r2SCAN meta-GGA run on trimolybdenum silicide (#223), K replacing Si (K(Si)) finished: Bader charge of K = 0.37 e, magnetic moment of K = 0 μB, relaxation volume = 10.7 Å³, shortest K-Mo distance = 2.84 Å